DFT results

| Formula | Symmetry | System | Method | Remark | Energy relative to the Fm-3m order [meV/atom] |
|---|---|---|---|---|---|
| Ba2MgWO6 | P4/mmm | P4/mmm order with 67% unlike pairs | GGA-PBEsol | - | 94.17 |
| tetragonal MgPd₂Zn | #123 | P4/mmm order with 33% unlike pairs | MS0 | doubtful: it includes the strain energy of another functional's geometry | 8.083 |
| tetragonal HgSnBi₂ | #131 | - | DFT-LDA | doubtful: it includes the strain energy of another functional's geometry | 6.014 |
| Sr2HgGe | Pm-3m | - | PBEsol+D3 | doubtful: it includes the strain energy of another functional's geometry | 66.14 |
| tetragonal strontium aluminum niobate | #123 | P4/mmm order with 33% unlike pairs | revTPSS | doubtful: it includes the strain energy of another functional's geometry | 65.45 |
| tetragonal strontium aluminum tantalate | #123 | P4/mmm order with 33% unlike pairs | WC | doubtful: it includes the strain energy of another functional's geometry | 54.24 |
| cubic NbCo₂Ag | #221 | - | AM05 | doubtful: it includes the strain energy of another functional's geometry | -6.877 |
| tetragonal Ca₆SnSiO₂ | #123 | P4/mmm order with 33% unlike pairs | HSE | - | -4.048 |
| tetragonal Cs₂CdZnF₆ | #123 | P4/mmm order with 67% unlike pairs | GGA-PBEsol | - | 7.783 |
| tetragonal Sr₂HgSn | #123 | P4/mmm order with 67% unlike pairs | PET-OMAD-S (machine-learned potential) | - | 40.06 |
| tetragonal Cs₂LuInI₆ | #123 | P4/mmm order with 33% unlike pairs | SevenNet-l3i5+D3(BJ) (machine-learned potential) | - | 68.03 |
| Na2ScRuO6 | P4/mmm | P4/mmm order with 67% unlike pairs | vdW-DF | doubtful: it includes the strain energy of another functional's geometry | 54.66 |